According to r2SCAN, CrZnO4 [Cmcm, orthorhombic] has a u_rms(O) along a at 298 K of 0.093 Å, a u_rms(O) along b at 298 K of 0.097 Å and an rms vibrational amplitude of oxygen in the c direction at 298 K of 0.098 Å.
According to r²SCAN+rVV10, Cr2PtO8 [C2/m, monoclinic] (300 K) has a median v_g (heat carriers, lowest-κ direction) of 1.3 km s⁻¹ and a median phonon lifetime (heat-carrying modes, minimum-κ direction) of 10 ps.